compound & space group & functional & result \\
\hline
monoclinic B2H5Cl & P2_1/m & r2SCAN+D4 & volume 12 Å3/atom \\
monoclinic ordered BiIn0.5Ga0.5O3 & Pm & HSE06 & calculated VBM–CBM gap 3.4 eV \\
trigonal MnSe & P-3m1 & r²SCAN & maximum magnetic moment on an individual atom 4.21 μB; saturation magnetization 0.00 T; energy of the lowest non-ferromagnetic order relative to the ferromagnetic state -145 meV per magnetic atom \\
monoclinic Li3Co5O10 & C2/m & r2SCAN+U & volume 9 Å3/atom \\